Computed values

Task: estimate the r2SCAN+SOC result for Mn₃Co (P4/mmm).
Answer: anisotropy constant K 0.65 MJ/m³, magnetic anisotropy energy (MAE) 0.052 meV per magnetic atom, anisotropy field Ba 1.5 T, hardness parameter κ 0.85, theoretical (BH)_max 225 kJ/m³ and magnetic polarization J (spin only) 1.06 T

Task: estimate the r2SCAN result for Hf₃Nb₂B₆ (Cmmm).
Answer: main component Vzz of the EFG tensor at Nb -4.78 ×10²¹ V/m², niobium electric field gradient (EFG) asymmetry parameter 0.78, magnitude of e²qQ/h at the Nb site 36.9 MHz and position of the highest-frequency peak in the niobium NQR spectrum 5.84 MHz

Q: What does r2SCAN give for Sr2SnSi2 (Cmmm)?
A: The nearest-neighbour Si–Si distance is 2.38 Å, the nearest-neighbour Sn–Si distance is 3.01 Å and the nearest-neighbour Sr–Si distance is 3.25 Å.

Q: What does r2SCAN+rVV10 give for r-boron nitride (R3m)?
A: The conduction-band effective mass is 0.50 mₑ.

Task: estimate the r2SCAN+U+rVV10 result for KAg₂MoCl₈ (P1̄).
Answer: calculated band-gap energy 0.00 eV

Task: estimate the r2SCAN+rVV10 result for HgIn₂Se₃S (P1).
Answer: electron effective mass mn* (density of states) 0.13 mₑ, 300 K effective density of conduction-band states NC 1.2e+18 cm^-3, energy distance from the lowest conduction band to the next 1.86 eV, mh 0.73 mₑ, density of states effective mass of holes 1.4 mₑ and Nv at 300 K 4.1e+19 cm^-3

Task: estimate the r2SCAN result for AgZn₂MnS₄ (I4̄2m).
Answer: S 3p orbital occupancy per atom 5.1 and barycentre of the filled part of the S 3p band referenced to the Fermi energy -3.09 eV

Task: estimate the r2SCAN+rVV10 result for Ba₂PdCuBi₂ (P6̄m2).
Answer: magnitude of e²qQ/h at the Pd site 75.3 MHz, position of the highest-frequency peak in the palladium NQR spectrum 22.6 MHz, main component Vzz of the EFG tensor at Cu 5.25 ×10²¹ V/m², copper electric field gradient (EFG) asymmetry parameter 0.00, magnitude of e²qQ/h at the Cu site 27.9 MHz and position of the highest-frequency peak in the copper NQR spectrum 14.0 MHz

Task: estimate the r2SCAN result for Zr₃PdO (Cmcm).
Answer: C44 49.0 GPa, C55 79.6 GPa and C66 66.6 GPa

Q: What does r2SCAN+rVV10 give for TlNbOCl₄ (C2)?
A: The main component Vzz of the EFG tensor at Tl is -2.46 ×10²¹ V/m², the thallium electric field gradient (EFG) asymmetry parameter is 0.77, the main component Vzz of the EFG tensor at Nb is -12.5 ×10²¹ V/m², the niobium electric field gradient (EFG) asymmetry parameter is 0.14, the magnitude of e²qQ/h at the Nb site is 96.4 MHz and the position of the highest-frequency peak in the niobium NQR spectrum is 16.0 MHz.

Q: What does r2SCAN give for Ta3Mo13 (Amm2)?
A: The ratio of absorption cross-section to particle volume for a small sphere suspended in water at wavelengths of 400 to 700 nm is 9.7 μm²/μm³ and the ratio of absorption cross-section to particle volume for a small sphere suspended in water at wavelengths of 700 to 1350 nm is 4.0 μm²/μm³.

Q: What does r2SCAN give for TiNbFeCo (F-43m)?
A: The partial DOS of Ti 3d states at EF per eV and Ti atom is 0.69, the partial DOS of Nb 4d states at EF per eV and Nb atom is 0.87, the partial DOS of Fe 3d states at EF per eV and Fe atom is 0.48 and the partial DOS of Co 3d states at EF per eV and Co atom is 0.25.